{"formula": "tetragonal Sc2OsNi", "sg": "P4/mmm", "xc": "PET-OMat-S (machine-learned potential)", "elastic constant C44 [GPa]": 47.92, "Poisson's ratio (Hill average)": 0.306, "longitudinal speed of sound in a polycrystal [km/s]": 4.810, "transverse speed of sound in a polycrystal [km/s]": 2.544, "elastic Debye temperature [K]": 333.5}
{"formula": "monoclinic MnPtO4", "sg": "C2/m", "xc": "r²SCAN+rVV10", "volume [Å³/atom]": 11.0}
{"formula": "CrAsS4", "case": "sheet, in the unit cell of CrPS4", "xc": "GGA-PBEsol", "magnetic moment [μB/atom]": 0.50}
{"formula": "rhombohedral C4F6", "sg": "R-3m", "xc": "r²SCAN+D3(BJ)", "remark": "doubtful", "electron effective mass [m_e]": 8.44}
{"formula": "tetragonal Mg2Zn3S4Se", "sg": "I-4m2", "xc": "PET-OMat-S (machine-learned potential)", "shear modulus (Hill average) [GPa]": 24.60, "Young's modulus (Hill average) [GPa]": 64.94, "elastic constant C11 [GPa]": 102.3, "elastic constant C12 [GPa]": 27.38, "elastic constant C13 [GPa]": 49.31, "elastic constant C33 [GPa]": 84.07}
{"formula": "Ta3Zn", "sg": "Pm-3n", "xc": "OFR2", "remark": "doubtful", "density of states within about 0.2 eV of the Fermi level [states/eV per atom]": 1.262}
{"formula": "Sr3RuFe2O9", "sg": "P4/mmm", "xc": "SevenNet-0 (machine-learned potential)", "volume [Å³/atom]": 12.3}
{"formula": "rhombohedral CaSnO3 (calcium metastannate)", "sg": "R-3", "case": "(0001) in-plane biaxial strain of -1.5%", "xc": "HSE", "electron effective mass [m_e]": 0.38}